formula  space group  case  functional  remark  result
N vacancy close to the Si3N4/GaN interface for the two polar orientations of GaN  -  3.4 Å into amorphous Si3N4 from interface 1 (Ga face, (0001), of GaN), site bonded to 3 Si  HSE06 hybrid DFT  one site in one model; shallow levels aren't counted  equilibrium trap charge state with the Fermi level at Ev of GaN 1 e; stable defect charge state at EF = EC of GaN -1 e
InGaZnO4 in a low-density amorphous state at 4.75 g/cm³  -  Zn atom (neighbours O at 1.93, 1.98, 2.04 and 2.09 Å; nearest metal Ga at 2.99 Å; 2.55 Å from the defect) at interstitial H (charge +1; as a hydroxyl; nearest metals Zn at 2.4 Å, In at 2.5 Å, Zn at 2.6 Å, Ga at 3.3 Å and Ga at 3.7 Å)  LAK ΔSCF on r²SCAN geometries  not checked against measurements; a learned potential made the glass; without the cell's charged background, about 0.2 eV higher per unit of positive charge  Zn 2p core-level binding energy shift relative to the Zn average in the defect-free film 0.03 eV
a-Si3N4 with 4.3 NH2/nm² and 4.3 NH/nm²  -  reaction Mo(CO)6 → Mo(CO)5* + CO at a full inhibitor layer of pivalic acid (bound by tBuCOOH + NH2* → C5H9O2* + NH3; 3.4 per nm²), 10 Pa gas pressure, 1.16 nm² cell  transition-state theory on rev-vdW-DF2//r²SCAN+rVV10  not checked against measurements; from a constrained structure, not a true saddle; its edge-sharing tetrahedra may be unusually reactive; one patch of a glass that a learned potential made; the slab has a lower form; with estimated vibrations  decadic logarithm of the rate coefficient in s⁻¹ for reaction out of the adsorbed state at 250 °C -46.9
gas-phase dissociative ionization e⁻ + Sn(acac) → Sn + acac⁺ (rearranged) + 2 e⁻  -  acac: acetylacetonato  PBE0-D3(BJ)//ωB97X-D3(BJ)  not checked against measurements; an atom's spin-orbit lowering may be too small  0 K thermochemical limit for the reaction 11.91 eV
α-quartz SiO2  P3221  silicon monovacancy (V_{Si}), spin state with total moment 0 μB for defect charge 0 and 1 μB for defect charge -1, metastable form of the defect at charge -1  r2SCAN meta-GGA  a lower electronic state was found; one charge is never the lowest (negative U); from an extrapolated curve; such values missed their lab check  relaxation energy in charge state -1, from the equilibrium geometry of charge state 0 3.90 eV
thermal ALD Ir on Ir(111), pulse sequence IrCl3 → O2 → NH3  -  doses: 10 Pa for 2 s then 100 Pa for 10 s then 100 Pa for 10 s, with 5 s purges  a mean-field microkinetic model on rev-vdW-DF2 (worse than guessing on published processes)  this model missed its lab check; no growth of Ir, with solid IrO2 favoured; that may be false, as this functional puts deposition too far uphill; growth may be false, as a reactant would probably just condense  net GPC (Ir, 100 °C) 0.00 atoms/nm²
CH3CCHC(CH2)O_ads → CH3CCHCCH2_ads + O_ads on silicon-terminated NiSi2(111)  -  -  RPBE//rev-vdW-DF2  not checked against measurements  reaction energy with each species adsorbed separately 0.01 eV
the reaction SiN* → N* + Si* on Si-terminated MnP-type RhSi(011) (axes b < a < c)  -  -  r²SCAN+rVV10//rev-vdW-DF2  the same calculation in rev-vdW-DF2 missed its lab check  activation barrier relative to the adsorbed reactant 1.48 eV
hydroxylated α-Al2O3(0001), with 15.3 bridging OH per nm²  -  O atom (in C12H27HfO3; bonded to C and Hf; accepting an H bond from O; O-C 1.41 Å, O-Hf 2.01 Å) of the adsorbed product of the step O-H* + Hf(OtBu)4 → O-Hf(OtBu)3* + tBuOH, coverage 0.73 per nm²  PBEsol ΔSCF on r²SCAN+rVV10 geometries  not checked against measurements; the product may have lower forms  core-level O 1s binding-energy shift (relative to O bonded to C and Hf in gaseous Hf(OtBu)4) -1.86 eV
ZrCp(NMe2)3 adsorbed on Si(100)-(2×1), with one OH and one H on each dimer, and every OH on the same side of the row  -  coverage 0.85 per nm², reacted: ZrC11H24N3 (with H from the surface, on O)  r²SCAN+rVV10  not checked against measurements; other products may be lower  reactive adsorption energy relative to the gas-phase molecule (negative = exothermic) -2.55 eV
gas-phase dissociative ionization e⁻ + BMe3(PH3) → BMe3 + PH3⁺ + 2 e⁻  -  -  ωB97M-V//ωB97X-D3(BJ)  not checked against measurements  0 K thermochemical limit for the reaction 9.83 eV
adlayer of N(CH3)2 on the Si-terminated (10-12) surface of NbSi2  -  supercell area of 1.53 nm²  rev-vdW-DF2  not checked against measurements  average formation energy ΔE_form per adsorbed species at 0.7 adsorbates/nm², with gaseous CH4, NH3 and H2 as references 0.54 eV; average formation energy ΔE_form per adsorbed species at 2.0 adsorbates/nm², with gaseous CH4, NH3 and H2 as references 0.58 eV; average formation energy ΔE_form per adsorbed species at 3.3 adsorbates/nm², with gaseous CH4, NH3 and H2 as references 0.86 eV; average formation energy ΔE_form per adsorbed species at 3.9 adsorbates/nm², with gaseous CH4, NH3 and H2 as references 0.94 eV